DFT results

monoclinic Co2Ni3Pd3 (P2/m, No. 10); DFT-PBEsol; density of states within about 0.2 eV of the Fermi level 1.157 states/eV per atom; spin polarisation near the Fermi level -69.51 %; largest spin moment on one atom 1.841 μB
B2 cadmium monoxide, at 12 GPa; r²SCAN+D3(BJ); density of states within about 0.2 eV of the Fermi level 0.188 states/eV per atom; mean Fermi velocity 1.587 10⁵ m/s
monoclinic BiSe4V (C2/m, No. 12); BEEF-vdW; density of states within about 0.2 eV of the Fermi level 0.636 states/eV per atom; spin polarisation near the Fermi level 43.07 %; largest spin moment on one atom 0.922 μB
tetragonal GaHf4Ru5 (P4/mmm, No. 123); vdW-DF3-opt1; density of states within about 0.2 eV of the Fermi level 0.232 states/eV per atom
monoclinic Au6CoIn2 (C2/m, No. 12); BLYP; density of states within about 0.2 eV of the Fermi level 0.548 states/eV per atom; spin polarisation near the Fermi level -43.98 %; largest spin moment on one atom 1.631 μB
InNTi2 MAX phase, +1.6% biaxial strain in the (10-10) plane, other dimensions held; DFT-r2SCAN; density of states within about 0.2 eV of the Fermi level 0.557 states/eV per atom; energy relative to the unstrained cell 7.676 meV/atom; mean in-plane stress, positive in tension 5.417 GPa
cubic ordered SnAs0.75P0.25 (Pm-3m, No. 221); TM (remark: doubtful); density of states within about 0.2 eV of the Fermi level 0.277 states/eV per atom
RuCo4Ni5 (P3m1); DFT (LDA); density of states within about 0.2 eV of the Fermi level 1.338 states/eV per atom; spin polarisation near the Fermi level -55.37 %; largest spin moment on one atom 1.633 μB
HfTi4MoSi4 (P4/m); LAK; density of states within about 0.2 eV of the Fermi level 0.411 states/eV per atom
orthorhombic B4Ni2Ti (Immm, No. 71); DFT-r2SCAN (remark: doubtful); density of states within about 0.2 eV of the Fermi level 0.350 states/eV per atom
tetragonal Co2MoNi (P4/mmm, No. 123); DFT-HSE06 (remark: doubtful: the average over energy may be far from the value at the Fermi level itself, and can even change the other way); density of states within about 0.2 eV of the Fermi level 0.346 states/eV per atom
tetragonal AsBiW (I4/mmm, No. 139); SCAN+rVV10; density of states within about 0.2 eV of the Fermi level 0.665 states/eV per atom
tetragonal CuGa2Ir4Zn (P4/mmm, No. 123); WC; density of states within about 0.2 eV of the Fermi level 0.623 states/eV per atom
cubic AlAuPtSc (F-43m, No. 216); WC; density of states within about 0.2 eV of the Fermi level 0.466 states/eV per atom; mean Fermi velocity 7.164 10⁵ m/s
HCl (Pm-3m), at 1.5 GPa; DFT (LDA); density of states within about 0.2 eV of the Fermi level 0.770 states/eV per atom; mean Fermi velocity 4.843 10⁵ m/s; enthalpy relative to the Pnma structure 1536 meV/atom
rock-salt TaC (Fm-3m); LDA (VWN)+SOC; density of states within about 0.2 eV of the Fermi level 0.325 states/eV per atom; mean Fermi velocity 9.199 10⁵ m/s
tetragonal AuBiSr (P4/nmm, No. 129); DFT-HSE06; density of states within about 0.2 eV of the Fermi level 0.168 states/eV per atom
Y2Al3 (Cmcm), on the lattice of Y2Ga3; DFT-r2SCAN; density of states within about 0.2 eV of the Fermi level 0.634 states/eV per atom; shear modulus (Hill average) 47.41 GPa; Young's modulus (Hill average) 120.2 GPa; Poisson's ratio (Hill average) 0.268; longitudinal speed of sound in a polycrystal 6.202 km/s; transverse speed of sound in a polycrystal 3.494 km/s
monoclinic Bi3NiPt (P21/m, No. 11), +0.75% uniaxial strain along [001]; SG4; density of states within about 0.2 eV of the Fermi level 0.506 states/eV per atom
tetragonal Cu2MnPt (P4/mmm, No. 123); vdW-DF; density of states within about 0.2 eV of the Fermi level 0.343 states/eV per atom; mean Fermi velocity 5.067 10⁵ m/s; spin polarisation near the Fermi level -38.70 %; largest spin moment on one atom 3.987 μB
tetragonal AuIr4Sn5 (P4/mmm, No. 123), on the lattice of Co4AuSn5; DFT-r2SCAN (remark: doubtful); density of states within about 0.2 eV of the Fermi level 0.609 states/eV per atom
tetragonal Pd3Sc2Y (P4/mmm, No. 123), +0.8% biaxial strain in the (001) plane; DFT-PBEsol; density of states within about 0.2 eV of the Fermi level 0.671 states/eV per atom; mean in-plane stress, positive in tension 1.488 GPa
monoclinic C2FeP2Ru3Sc2 (Cm, No. 8), +0.8% biaxial strain in the (100) plane; DFT-r2SCAN; density of states within about 0.2 eV of the Fermi level 0.375 states/eV per atom; energy relative to the unstrained cell 1.365 meV/atom; mean in-plane stress, positive in tension 2.177 GPa
tetragonal AuCo2Sn (P4/mmm, No. 123), +2% biaxial strain in the (100) plane, other dimensions held; MVS; density of states within about 0.2 eV of the Fermi level 1.272 states/eV per atom; mean Fermi velocity 2.409 10⁵ m/s; spin polarisation near the Fermi level -73.38 %; largest spin moment on one atom 1.571 μB